DFT results

Si(NiPr2) + H channel of gas-phase SiH(NiPr2) dissociation / ωB97M-V//ωB97X-D3(BJ) (remark: not checked against measurements) / bond dissociation energy at 0 K: 3.27 eV
gas-phase reaction MoO2Br2 + C6H5OH → MoO(OC6H5)(OH)Br2, second reactant: a molecular model of a phenolic hydroxyl; surface modeled: an oxidised carbon mask, or a resist / ωB97X-D3(BJ) / Hirshfeld charge on the Mo in the first reactant: 0.83 e / H-O distance (reacting bond in the second reactant): 0.96 Å / H-O Mayer bond order (reacting bond in the second reactant): 0.96